- sapphire (Al2O3), Mg–Cl defect pair (Mg_Al–Cl_O), q = +1, S = 1/2, approximately C1 symmetry: DD-PBE0 on HSE06 geometries (remark: this charge is never the stable one) N↑ − N↓ summed over all Al atoms -0.02 electrons, N↑ − N↓ summed over all Cl atoms 0.01 electrons, N↑ − N↓ summed over all Mg atoms 0.00 electrons, N↑ − N↓ summed over all O atoms 1.02 electrons